{"formula": "tetragonal Br₇Hg₂K₂Rb", "sg": "I4/mmm", "xc": "r2SCAN+rVV10", "nearest-neighbour Hg–Br distance [Å]": 2.68, "nearest-neighbour K–Br distance [Å]": 3.21, "nearest-neighbour Rb–Br distance [Å]": 3.81}
{"formula": "triclinic B₂S₅Sr₂", "sg": "P1", "xc": "r2SCAN+rVV10", "nearest-neighbour B–S distance [Å]": 1.79, "nearest-neighbour Sr–S distance [Å]": 2.95}